{"formula": "monoclinic HfO2(-111) hydroxylated to 2.3 bridged and 2.3 terminal OH groups/nm²", "case": "surface O atom (bonded to Hf, and to Si of the adsorbate; accepting an H bond from O; level with the adsorbate-free surface's top heavy atom) beside the adsorbed product of the step O-H* + SiH3(NSi2H6) → O-SiH3* + disilazane, adsorbed at a surface density of 0.76 × 10¹⁴ per cm²", "xc": "r2SCAN ΔSCF on r2SCAN+rVV10 geometries", "remark": "its lab check passed, but had no case like this; the product may have lower forms", "binding energy Eb of the oxygen 1s level with respect to the vacuum level of the surface without adsorbates (calibrated to one measured line) [eV]": 535.35, "O 1s binding energy shift relative to the substrate peak [eV]": 0.14, "O 1s BE shift from the substrate line (initial-state part only) [eV]": -0.45, "final-state contribution to the O 1s core-level shift relative to the substrate peak [eV]": 0.59}
{"formula": "bare anatase TiO2(101)", "case": "surface O atom (bonded to 2 Ti, and to Si of the adsorbate; 0.3 Å above the adsorbate-free surface's top heavy atom) beside reacted SiCl4 (split into Cl3Si (on O and Ti) and Cl (on Ti)), coverage 0.86 per nm²", "xc": "r2SCAN ΔSCF on r2SCAN+rVV10 geometries", "remark": "its lab check passed, but had no case like this; other products may be lower", "binding energy Eb of the oxygen 1s level with respect to the vacuum level of the surface without adsorbates (calibrated to one measured line) [eV]": 536.89, "O 1s binding energy shift relative to the substrate peak [eV]": 1.31, "O 1s BE shift from the substrate line (initial-state part only) [eV]": 0.35, "final-state contribution to the O 1s core-level shift relative to the substrate peak [eV]": 0.96}
{"formula": "α-cristobalite SiO2(101) slab with single (Q3) silanols at a coverage of 4.9 nm⁻²", "case": "surface O atom (bonded to Si, and to Mo of the adsorbate; 0.3 Å below the adsorbate-free surface's top heavy atom) beside the adsorbed product of the step O-MoCl4* + H2O2 → O-MoCl3(OOH)* + HCl (earlier: MoCl5 binds at O-H and loses Cl as HCl), adsorbed at a surface density of 0.61 × 10¹⁴ per cm²", "xc": "HSE06 ΔSCF on r2SCAN+rVV10 geometries", "remark": "its lab check passed, but had no case like this; the product may have lower forms", "binding energy Eb of the oxygen 1s level with respect to the vacuum level of the surface without adsorbates (calibrated to one measured line) [eV]": 537.94, "O 1s binding energy shift relative to the substrate peak [eV]": -0.01}
{"formula": "hydroxylated α-Al2O3(0001) (15.3 bridging OH/nm²)", "case": "surface O atom (bonded to 2 Al, and to Al of the adsorbate; accepting an H bond from O; level with the adsorbate-free surface's top heavy atom) beside the adsorbed product of the step O-AlMe(OiPr)* + H2O2 → O-Al(OMe)(OiPr)* + H2O (earlier: AlMe2(OiPr) monomer binds at O-H and loses Me as CH4), adsorbed at a surface density of 0.73 × 10¹⁴ per cm²", "xc": "PBEsol ΔSCF on r2SCAN+rVV10 geometries", "remark": "its lab check passed, but had no case like this; the product may have lower forms", "binding energy Eb of the oxygen 1s level with respect to the vacuum level of the surface without adsorbates (calibrated to one measured line) [eV]": 534.03, "O 1s binding energy shift relative to the substrate peak [eV]": -0.31}